{"formula": "InGaZnO4", "sg": "P2/m", "case": "Ir on Ga's site, Ga and Zn ordered in rows, charge +2, atom: O with 1 Ir at 1.84 Å, 2 Zn at 2.08 to 2.09 Å and 1 Ga at 2.39 Å, 1.8 Å from the defect", "xc": "r2SCAN ΔSCF", "remark": "such values missed their lab check", "initial-state contribution to the O 1s core-level shift relative to the same site in the perfect crystal [eV]": 2.64}
{"formula": "α-Al2O3", "case": "point defect P_O, q = +5, off-site relaxation to a geometry resembling P_i + neighboring vacancy", "xc": "DFT (PBEsol)", "minimum principal value of the onsite force-constant tensor Φii of the phosphorus atom [eV/Å²]": 5.5, "on-site force constant of P along the intermediate principal axis [eV/Å²]": 35.8, "on-site spring constant k_max of phosphorus in the direction of greatest stiffness [eV/Å²]": 47.2}
{"formula": "ferroelectric Pca2_1 Hf0.5Zr0.5O2(001) film sandwiched between Pt(110) electrodes under short-circuit conditions", "case": "8 cation planes thick, ordered alloy, fcc Pt strained to fit the film, abrupt single-domain model, polarization counted from cubic fluorite, polarized from bottom to top, with one O vacancy in the outermost layer at the top interface, one per 79 Å², neutral cell, planes counted from the interface that the polarization points away from", "xc": "r2SCAN+rVV10", "remark": "not checked against measurements; the electrode is strained by up to 5.7%; an electrode reconstructed", "layer-projected DOS at the Fermi energy, cation layer 7 [per eV per cation]": 0.0029, "layer-projected DOS at the Fermi energy, cation layer 8 [per eV per cation]": 0.045}
{"formula": "wurtzite AlN with Lu on 8.33% of the cation sites", "case": "(0001) film at -3% biaxial strain, one quasi-random Al44Lu4N48 cell", "xc": "DFT-LDA", "remark": "not checked against measurements", "a-axis lattice constant [Å]": 3.045, "lattice constant c [Å]": 5.083}
{"formula": "amorphous SiO2 with 4.1 OH per nm²", "case": "butanoic acid adsorbed, 1.45 nm² cell, gas at 10 Pa", "xc": "transition-state theory on r2SCAN+rVV10", "remark": "not checked against measurements; one patch of a glass that a learned potential made; the slab has a lower form", "log10 θeq of the intact molecule at 250 °C, neglecting reactions": -2.4}
{"formula": "baddeleyite-type HfO2", "case": "O_i-Si_Hf complex, charge +1, spin 1/2, about C1 symmetry, nucleus: Hf with 7 O at 2.05 to 2.21 Å, 2.98 Å from the atom with the most spin", "xc": "r2SCAN on HSE06 geometries", "remark": "the isotropic part lacks core polarization", "¹⁷⁷Hf Fermi contact hyperfine interaction [MHz]": 6.69, "axial hyperfine constant b of hafnium-177 with A∥ = a + 2b [MHz]": 1.59}
{"formula": "parallel bilayer of GaSe-type AlTe on InSe in AbbA BccB stacking", "case": "atomic planes listed from the bottom, A/B/C for anions, layers strained to share one in-plane unit cell", "xc": "optB86b-vdW", "remark": "not checked against measurements", "electrostatic potential jump from the vacuum below to the vacuum above [mV]": 141.2, "in-plane rigid-layer mode frequency [1/cm]": 13.4, "LB mode frequency (rigid-layer approximation) [1/cm]": 24.2}
{"formula": "β-Si3N4", "sg": "P63/m, #176", "case": "Si_N-O_N complex, ground-state structure at each charge state q", "xc": "hybrid DFT (HSE06)", "remark": "not checked against measurements", "V_rel (q = -1, EF = VBM) [Å³]": 16.6, "relaxation volume ΔV_rel of the -1 charge state, Fermi energy at the conduction band edge [Å³]": 14.4}
{"formula": "rutile-phase TiO2 containing 2 Nd in place of Ti and 1 vacant O site per 16 formula units", "case": "stress-free P1 cell, most stable atomic arrangement found, axes from the ideal rutile unit cell (a ≤ b)", "xc": "PBEsol on r2SCAN+rVV10 geometries", "remark": "not checked against measurements; the rutile cell is partly reconstructed; the rutile cell can't hold a distortion that may lower it", "mean Z*aa(O) [e]": -2.73, "mean Born charge of oxygen in the b direction [e]": -2.78, "mean Born effective charge Z*cc of O [e]": -3.25}
{"formula": "Mo", "sg": "Im-3m, #229", "case": "Br interstitial migration, highest saddle point for 3D diffusion, Br coordinated by 5 Mo, host Mo displaced from lattice sites", "xc": "DFT (r2SCAN)", "nearest Br–Mo separation [Å]": 2.25, "Br–vacancy distance (vacancy on the nearest ideal Mo site) [Å]": 1.46, "bromine hopping distance [Å]": 0.64}
{"formula": "polar orthorhombic ZrO2 (space group Pca2_1) with 6.25% of the cations replaced by La and 6.25% by Nb", "case": "cell and ions relaxed to zero stress, single Zr28La2Nb2O64 SQS cell", "xc": "r2SCAN+rVV10", "mean Born effective charge on La atoms [e]": 4.36, "mean Born effective charge on Zr atoms [e]": 5.40, "mean Born effective charge on Nb atoms [e]": 6.27, "mean Born effective charge on O atoms [e]": -2.69}
{"formula": "bare Cu(111)", "case": "ordered monolayer of the thiol C11H25NS (R-SH → RS* + ½ H2, R = 11-aminoundecyl)", "xc": "BEEF-vdW on rev-vdW-DF2 geometries", "remark": "this kind of calculation missed its lab check; without the metal adatoms that real thiolates bind", "optimal packing density among 3.64, 4.55 and 5.21 (lowest energy per molecule) [molecules/nm²]": 4.55}